First-principles data

When an O atom (in C4H13N2O3Si; bonded to H and O; accepting an H bond from O, donating an H bond to O) of the adsorbed product of the step O-SiH(NMe2)2* + O3 → O-Si(NMe2)2(OOOH)* (earlier: SiH(NMe2)3 binds at O-H and loses NMe2 as HNMe2) on α-cristobalite SiO2(101) with 4.9 Q³ silanols/nm² (at a coverage of 0.61/nm²) is calculated with PBEsol ΔSCF on r²SCAN+rVV10 geometries (remark: its lab check passed, but had no case like this; the product may have lower forms; less sure, as electrons probably drifted into a level that the hole pulls down), the binding energy Eb of the oxygen 1s level with respect to the vacuum level of the surface without adsorbates (calibrated to one measured line) is 539.74 eV and the O 1s chemical shift referenced to the substrate's own O 1s line is 1.80 eV.